We ran r²SCAN on Ni at the Ir(111)/TiN(111) coincidence interface with N-terminated TiN (site of lowest segregation energy, one solute atom per 1.02 nm², near-coincidence match of 16:13 surface cells, in-plane rotation 13.9°, misfit accommodated by straining TiN 0.8% and 0.8%) (remark: an idealized interface, with no sites tried inside the TiN) and found that its shortest Ni-N distance from the solute is 2.38 angstrom, its shortest Ni-Ir distance from the solute is 2.51 angstrom, its shortest Ni-Ti distance from the solute is 2.97 angstrom, its Bader partial charge of the Ni impurity atom is 0.44 e, its Hirshfeld spin moment of the Ni solute is 0.35 Bohr magnetons and its nickel solute atomic volume from Voronoi analysis is 13.8 Å³.